Computed values

KAsP2S6 (space group P21, monoclinic)
functional: r2SCAN+rVV10
crystal density: 2.55 g/cm3
energy relative to competing phases: 9 meV/atom
cohesive energy of the solid: 3.46 eV/atom

NaPbSeBr (space group P4/nmm, tetragonal)
functional: optB86b-vdW
crystal density: 5.67 g/cm3
energy relative to competing phases: 33 meV/atom

příbramite (CuSbSe2) (space group Pnma, orthorhombic)
functional: r2SCAN+D4
crystal density: 6.05 g/cm3

Sc2Ti2ON3 (space group R-3m, rhombohedral)
functional: DFT-r2SCAN
crystal density: 4.91 g/cm3
energy relative to competing phases: 44 meV/atom
cohesive energy of the solid: 6.68 eV/atom
DOS at E_F: 0.34 per eV per atom

Sb(SO4)Cl (space group P-1)
functional: r2SCAN+rVV10
crystal density: 3.77 g/cm3
cohesive energy of the solid: 4.03 eV/atom

CdSb (space group Pbca, orthorhombic)
functional: r2SCAN+rVV10
crystal density: 6.74 g/cm3
energy relative to competing phases: -40 meV/atom
cohesive energy of the solid: 2.14 eV/atom
experimental value: density 6.66 g/cm³

LuCuS2 (space group R3m, rhombohedral)
functional: DFT-r2SCAN
crystal density: 6.28 g/cm3
energy relative to competing phases: 59 meV/atom
cohesive energy of the solid: 5.03 eV/atom

TlBiF4 (space group Immm, orthorhombic)
functional: r2SCAN+rVV10
crystal density: 8.56 g/cm3
energy relative to competing phases: 17 meV/atom
cohesive energy of the solid: 3.82 eV/atom

BaHg (space group Pm-3m, cubic)
functional: DFT-r2SCAN
crystal density: 7.77 g/cm3
energy relative to competing phases: -46 meV/atom
cohesive energy of the solid: 1.84 eV/atom
DOS at E_F: 0.69 per eV per atom

SrNiCo2O6 (space group P-31m)
functional: r2SCAN+U
crystal density: 4.98 g/cm3
energy relative to competing phases: 13 meV/atom

Sr2TaReO6 (space group Fm-3m, cubic)
functional: DFT-PBEsol
crystal density: 8.42 g/cm3
DOS at E_F: 0.38 per eV per atom

La6CdIn (space group R32, rhombohedral)
functional: DFT-r2SCAN
crystal density: 6.76 g/cm3
energy relative to competing phases: 16 meV/atom
cohesive energy of the solid: 3.66 eV/atom
DOS at E_F: 1.14 per eV per atom

MoO2 (space group I41/amd, tetragonal)
functional: DFT-r2SCAN
crystal density: 6.62 g/cm3
cohesive energy of the solid: 5.69 eV/atom
DOS at E_F: 0.334 per eV per atom
experimental value: MoO2 (P21/c): cohesive energy 6.03 eV per atom (heats of formation); MoO2 (monoclinic, P21/c): density 6.44 g/cm³

KLiAl2Te4 (space group I-4, tetragonal)
functional: DFT-r2SCAN
crystal density: 3.75 g/cm3
energy relative to competing phases: 76 meV/atom
cohesive energy of the solid: 3.17 eV/atom

Li3Ga4 (space group R3m)
functional: DFT-r2SCAN
crystal density: 4.45 g/cm3
cohesive energy of the solid: 2.65 eV/atom
DOS at E_F: 0.22 per eV per atom

CsVWO6 (space group P41, tetragonal)
functional: DFT-r2SCAN
crystal density: 5.78 g/cm3
energy relative to competing phases: -2 meV/atom
cohesive energy of the solid: 5.85 eV/atom